Calculated properties

Formula & System & Method & Remark & Internal electric field along the film normal (positive along the polarization) [MV/cm] \\
\hline
ferroelectric Pca2_1 Hf0.5Zr0.5O2(001) film sandwiched between Mo(111) electrodes under short-circuit conditions & MFM stack with abrupt interfaces, single-domain ordered-alloy FE of 8 cation layers, BCC molybdenum strained to the FE lattice, P counted from nonpolar cubic fluorite & TASK on r²SCAN+rVV10 geometries & not checked against measurements; the electrode is strained by up to 6.3%; an electrode reconstructed & 5.2 \\
ferroelectric o-phase (Pca21) Hf0.5Zr0.5O2 (001) layer between two grounded Ti-terminated TiN (111) contacts & 8-cation-layer single-domain film, chemically ordered alloy, rock-salt TiN electrodes strained to match it, abrupt interfaces, polarization relative to cubic fluorite, F-enriched top interface (1/2 atom added per outermost cation), polarized toward the bottom electrode & RPBE on r²SCAN+rVV10 geometries & not checked against measurements & -0.1 \\
ferroelectric Pca2_1 Hf0.5Zr0.5O2(111) film sandwiched between Ru(0001) electrodes under short-circuit conditions & 6 cation planes thick, ordered alloy, hcp Ru strained to fit the film, abrupt single-domain model, polarization counted from cubic fluorite, with 1 O added for each outermost cation at its top interface, polarized toward the top interface & LDA on r²SCAN+rVV10 geometries & not checked against measurements & 4.5 \\